DFT results

| Crystal | Space group | System | Theory | Electron affinity [eV] |
|---|---|---|---|---|
| Cs2TeCl4Br2 | I4/mmm | (101) surface, 12.2 Å film | WC | 3.45 |
| Cd4ZnSeTe4 | I-4m2 | (100) surface, 6.7 Å film | optPBE-vdW | 4.20 |
| ordered Sr0.8Ca0.2O(001) slab | I4/m | slab thickness = 10.1 Å | N12-SX | 0.97 |
| MgHg2Zn2Te5(11-20) slab | R3m | slab thickness = 4.5 Å | AM05 | 3.13 |
| CsScS2(11-20) slab | R3m | slab thickness = 5.7 Å | LDA | 2.58 |
| UBi2O6(10-11) slab | P-3m1 | slab thickness = 9.5 Å | HSE06 | 3.38 |
| Li2BrI | I-42d | (110) surface, 10.7 Å film | HSEsol | 1.88 |
| BaYNO | Pca21 | (100) surface, 3.6 Å film | HSE06 | 1.30 |